Calculated properties

- trigonal Hf2TiC2N (space group P-3m1, No. 164): PBEsol density 10.93 g/cc, ⟨dNN⟩ 2.226 Å, lattice parameter a 3.173 Å, c 7.721 Å, ⟨d⟩ from the Ti site to its 6 NNs 2.208 Å
- trigonal ordered MgS0.5Se0.5 (space group P3m1, No. 156): HSE06 computed band gap Eg 3.89 eV